DFT results

Ca5Si2N6 (C2/m)
functional: r²SCAN
density ρ: 3.06 g/cm^3
ΔE vs. competing phases: 18 meV atom⁻¹
E_coh: 5.06 eV atom⁻¹

ScTiTa2C3N (P4/nmm, No. 129)
functional: the RPA on the rivals' mixture (on r2SCAN's orbitals)
energy relative to the competing phase assemblage in the random-phase approximation: 47 meV atom⁻¹

(201) Cu2SiSe3 surface (Cc, No. 9)
functional: r²SCAN
remark: perhaps lowered by a distortion
specific surface energy: 0.36 J/m^2

Ti2Al2N (R-3m, No. 166)
functional: r²SCAN
bulk elastic modulus: 143 GPa

La2SeS2 (Pnma, No. 62)
functional: HSE06+D3
theoretical E_g^dir: 1.32 eV
density ρ: 5.65 g/cm^3

NiPtZn2 (P4/mmm)
functional: r²SCAN
ΔE_f: -0.42 eV atom⁻¹

OsTeS (P2_13, No. 198)
functional: r²SCAN
volume per atom: 18.5 A^3/atom

AgMgGe22O46 (P-1, No. 2)
functional: r²SCAN
bulk elastic modulus: 216 GPa

Ba2BiAlO6 (P6_3mc, No. 186)
functional: r²SCAN
volume per atom: 13.8 A^3/atom

(110) Hf2ZrN surface (Cmmm, No. 65)
functional: r²SCAN
work function Φ: 3.67 eV

TaReIr2 (Pmm2, No. 25)
functional: r²SCAN
ΔE_f: -0.47 eV atom⁻¹

LiInSe2 (Pna21)
functional: r2SCAN+rVV10
net spin moment: 0.00 μB/atom

NaYMnWO6 (P21)
functional: HSE06
highest magnetic moment on any atom: 4.17 Bohr magnetons
net magnetization: 0.00 T
energy advantage of parallel spin alignment over the best alternative arrangement: -5 meV per magnetic atom

LuP2O2N3 (Pnma, No. 62)
functional: r²SCAN
ΔE_f: -1.80 eV atom⁻¹

Co6GeSi (P-6m2), (11-20) surface
functional: r²SCAN
specific surface energy: 1.76 J/m^2

Na2SrTeI2 (P4/nmm, No. 129)
functional: r2SCAN+rVV10
DOS effective mass of electrons m_de: 0.43 m0
hole density-of-states effective mass: 0.99 m0
minimum energy separation to the next conduction band for states near the CBM: 0.29 eV
smallest principal value of the conduction-band effective mass tensor: 0.26 m0
energy separation between the CBM and the opposite-spin conduction band edge: 0.00 eV
interband spacing to the next-higher band at the electron band edge: 0.30 eV